According to optB88-vdW, 2H-LiTaSe2 has a lowest Γ-point phonon frequency excluding acoustic modes (imaginary reported as negative) of 40.22 cm⁻¹.
According to MACE-MPA-0 (machine-learned potential), Au2CdGeS3Te (Cm) has a lowest Γ-point phonon frequency excluding acoustic modes (imaginary reported as negative) of 24.02 cm⁻¹.
According to PBEsol, GeO2 (P21/c) has a lowest Γ-point phonon frequency excluding acoustic modes (imaginary reported as negative) of 18.91 cm⁻¹.
According to MACE-MPA-0 (machine-learned potential), In3PSb2 (P4/mmm) has a lowest Γ-point phonon frequency excluding acoustic modes (imaginary reported as negative) of -38.56 cm⁻¹.
According to BEEF-vdW, intermetallic CoCuAl2 (P4/mmm) has a lowest Γ-point phonon frequency excluding acoustic modes (imaginary reported as negative) of 150.9 cm⁻¹.
According to r2SCAN, an atomically thin sheet of titanium disulfide (+3% biaxial strain in its plane) has a lowest Γ-point phonon frequency excluding acoustic modes (imaginary reported as negative) of 119.0 cm⁻¹.
At the PET-OMat-S (machine-learned potential) level, Ni4BiSn2Sb (I4/mmm) shows a lowest Γ-point phonon frequency excluding acoustic modes (imaginary reported as negative) of -87.85 cm⁻¹.
According to SevenNet-l3i5 (machine-learned potential), CaPbSn2O6 (Pmm2) has a lowest Γ-point phonon frequency excluding acoustic modes (imaginary reported as negative) of 15.61 cm⁻¹.
According to r2SCAN, lead(IV) sulfide (P4/nmm) (on the lattice of NpS2) has a lowest Γ-point phonon frequency excluding acoustic modes (imaginary reported as negative) of -83.93 cm⁻¹.
According to r2SCAN, silver antimony sulfide (P4mm) has a lowest Γ-point phonon frequency excluding acoustic modes (imaginary reported as negative) of -86.92 cm⁻¹.
At the r2SCAN level, the calcium lanthanum ruthenium germanide CaLaRu4Ge4 (P4/mmm) shows a lowest Γ-point phonon frequency excluding acoustic modes (imaginary reported as negative) of 70.04 cm⁻¹.
At the r2SCAN level, the lanthanum cesium selenide LaCsSe2 (R-3m) shows a lowest Γ-point phonon frequency excluding acoustic modes (imaginary reported as negative) of 52.52 cm⁻¹.
At the EAM (force field) level, intermetallic MoNi4 (R-3m) shows a lowest Γ-point phonon frequency excluding acoustic modes (imaginary reported as negative) of 43.48 cm⁻¹.
At the PET-MAD-S 1.6+D3(BJ) (machine-learned potential) level, CH4N2O (P2_12_12) (at 2 GPa) shows a lowest Γ-point phonon frequency excluding acoustic modes (imaginary reported as negative) of 56.16 cm⁻¹.
According to PBEsol, the lithium cobalt nitride Li4CoN2 (Immm) has a lowest Γ-point phonon frequency excluding acoustic modes (imaginary reported as negative) of 181.2 cm⁻¹.
According to HSE06, intermetallic Hf3Nb3Ir2 (Pmm2) has a lowest Γ-point phonon frequency excluding acoustic modes (imaginary reported as negative) of 68.02 cm⁻¹.
According to LDA, K2NaBi (P63/mmc) has a lowest Γ-point phonon frequency excluding acoustic modes (imaginary reported as negative) of 34.97 cm⁻¹.
At the SevenNet-l3i5 (machine-learned potential) level, intermetallic FePd4In5 (P4/mmm) shows a lowest Γ-point phonon frequency excluding acoustic modes (imaginary reported as negative) of 32.16 cm⁻¹.
According to MACE-MPA-0 (machine-learned potential), intermetallic Mn3FePt2Ni6 (Pmm2) has a lowest Γ-point phonon frequency excluding acoustic modes (imaginary reported as negative) of 80.20 cm⁻¹.
According to LDA, SrLa2SnO6 (R-3) has a lowest Γ-point phonon frequency excluding acoustic modes (imaginary reported as negative) of 117.6 cm⁻¹.
At the MACE-MPA-0 (machine-learned potential) level, the lithium rhodium oxide Li5RhO4 (C2/m) shows a lowest Γ-point phonon frequency excluding acoustic modes (imaginary reported as negative) of 154.1 cm⁻¹.
At the PET-OMAD-S (machine-learned potential) level, intermetallic LuYIn6 (P4/mmm) shows a lowest Γ-point phonon frequency excluding acoustic modes (imaginary reported as negative) of 65.32 cm⁻¹.
According to PET-MAD-S 1.6 (machine-learned potential), the rubidium sodium gold arsenide Rb3NaAu2As2 (Pm) has a lowest Γ-point phonon frequency excluding acoustic modes (imaginary reported as negative) of 42.51 cm⁻¹.
According to r2SCAN+D3(BJ), C8H7Cl4N2O2 (P2_1/m) (at 3 GPa) has a lowest Γ-point phonon frequency excluding acoustic modes (imaginary reported as negative) of 46.82 cm⁻¹.
According to PBEsol, Zr4N2O5 (I4cm) (-2% biaxial strain in the (110) plane) has a lowest Γ-point phonon frequency excluding acoustic modes (imaginary reported as negative) of 134.4 cm⁻¹, an average high-frequency dielectric constant of 6.589 and a long-wavelength refractive index n∞ averaged over polarisation directions of 2.567.
According to SevenNet-0+D3(BJ) (machine-learned potential), C10H15N3S8 (P1) has a lowest Γ-point phonon frequency excluding acoustic modes (imaginary reported as negative) of 48.31 cm⁻¹.
At the HISS level, intermetallic BaAgAl2 (R-3m) shows a lowest Γ-point phonon frequency excluding acoustic modes (imaginary reported as negative) of 63.46 cm⁻¹.
At the MACE-MPA-0 (machine-learned potential) level, intermetallic Co2NiPd2Al5 (P-1) shows a lowest Γ-point phonon frequency excluding acoustic modes (imaginary reported as negative) of 95.12 cm⁻¹.
At the SevenNet-l3i5 (machine-learned potential) level, Mn3Ag11 (C2/m) shows a lowest Γ-point phonon frequency excluding acoustic modes (imaginary reported as negative) of 36.51 cm⁻¹.
According to PET-MAD-S 1.6 (machine-learned potential), the cadmium mercury zinc sulfide CdHgZn2S4 (I-42m) has a lowest Γ-point phonon frequency excluding acoustic modes (imaginary reported as negative) of 44.33 cm⁻¹.
According to PBEsol, intermetallic TaMo6 (Fmmm) has a lowest Γ-point phonon frequency excluding acoustic modes (imaginary reported as negative) of 60.27 cm⁻¹.
At the SevenNet-l3i5 (machine-learned potential) level, MnNbRh2 (P4/mmm) (remark: doubtful: it relaxed to a cell whose proportions differ from the given one's by over 8%) shows a lowest Γ-point phonon frequency excluding acoustic modes (imaginary reported as negative) of -73.82 cm⁻¹.